tetragonal-phase (P4mm) BaTiO$_{3}$(001) with RuO$_{2}$-terminated SrRuO$_{3}$(001) top and bottom contacts shorted together (BaO-terminated film of 17 cation planes under -2% biaxial strain, cubic perovskite SrRuO$_{3}$ electrodes coherently strained to the film, sharp interfaces, monodomain) was studied in LDA on r2SCAN+rVV10 geometries (remark: the same calculation in HSE06 missed its lab check; sensitive to spin; carriers spilled into the film in r2SCAN+rVV10, so barriers and fields reflect a pinned band edge, not the interface), where its n-type SBH (polarization away from the interface) equals 0.93 eV, its n-type SBH (polarization into the interface) equals -0.24 eV, its Schottky barrier for holes Φ$_{Bp}$ (P away from the contact) equals 0.87 eV and its hole barrier Φ$_{h}$ at the interface with positive bound polarization charge equals 2.03 eV. gaseous FeBr(CO)4 (name: bromotetracarbonyliron) was studied in binary-encounter-Bethe (BEB) theory on Hartree-Fock orbitals with an ωB97M-V threshold (remark: not checked against measurements; Hartree-Fock's electronic state may differ from DFT's), where its electron-impact TICS at 10 eV equals 0.126 Å², its electron-impact TICS at 12 eV equals 0.755 Å², its electron-impact TICS at 15 eV equals 2.08 Å², its electron-impact TICS at 20 eV equals 4.36 Å², its electron-impact TICS at 30 eV equals 9.22 Å² and its electron-impact TICS at 50 eV equals 14.0 Å². A P vacancy defect in zinc-blende indium phosphide (charge +2, spin 1/2, about C3v symmetry, nucleus: In with 3 P at 2.51 Å, with the most spin, mean of 3 alike) was studied in DD-PBE0 on HSE06 geometries (remark: this charge is never the stable one), where its local spin population from Voronoi analysis equals 0.163 electrons. Within LAK ΔSCF on r2SCAN geometries, a Ga atom (neighbours O at 1.85, 1.89, 2.04 and 2.08 Å; H at 1.63 Å; nearest metal Ga at 3.00 Å; 1.63 Å from the defect) at an O vacancy holding one H (charge -1; as H on metal; the missing O was bonded to 2 In and 2 Ga; nearest metals Ga at 1.9 Å, Ga at 2.4 Å, In at 2.5 Å, In at 2.6 Å and In at 2.7 Å) in amorphous In-Ga oxide (In:Ga = 1:2) (remark: not checked against measurements; a learned potential made the glass; metals trap two of the electrons, and in HSE06 such forms are almost never as stable as charge +1; without the cell's charged background, about 0.2 eV higher per unit of positive charge) is found to have a Ga 2p chemical shift in binding energy, referenced to the average of all Ga sites in the defect-free film of 0.05 eV.